DFT results

When Bi3InS6 [R3m] ((0001)-plane biaxial strain: +3%) is calculated with HSE06+D3(BJ), the calculated energy gap is 1.06 eV.

When TaIrPtAl [R3m] (on the lattice of TaIrCoAl) is calculated with N12, the calculated energy gap is 0.00 eV.

We ran r²SCANh on GeGaAsSe [P3m1] (on the lattice of GeGaAsS) and found that its calculated energy gap is 1.06 eV.

When ordered Rb0.5K0.5Br [Fm-3m] (lattice parameters set to RbKCl2 values) is calculated with hybrid DFT (HSE06), the calculated energy gap is 5.70 eV.

We ran GFN1-xTB (tight binding) on WMo3S8 [P-6m2] (+3.38% shear strain between [1-100] and [0001]) (remark: doubtful: it relaxed to a cell whose proportions differ from the given one's by over 8%) and found that its calculated energy gap is 0.68 eV.

When K2InBiBr6 [R3] is calculated with hybrid DFT (HSE06), the calculated energy gap is 2.55 eV.

We ran r²SCAN+rVV10 on PbBrI [P21/m] (under biaxial strain of +2% in the (100) plane, other dimensions fixed) and found that its calculated energy gap is 2.75 eV.

We ran TPSS on Ge5Si3 [R3m] (+2.4% uniaxial strain along [11-20], other dimensions held) and found that its calculated energy gap is 0.41 eV.

We ran rVV10 on Cu2SiS3 [Cmc21] and found that its calculated energy gap is 1.26 eV. Measurements on Cu2SiS3 (phase not stated) find a band gap of 2.56 eV.

When Nb2GaC MAX phase ((0001)-plane biaxial strain: +0.75%) is calculated with hybrid DFT (HSE06), the calculated energy gap is 0.00 eV.

We ran hybrid DFT (HSE06) on In2Sc2Ni [Fmmm] and found that its calculated energy gap is 0.00 eV.

When In3N2As [P63mc] is calculated with mTASK, the calculated energy gap is 0.00 eV.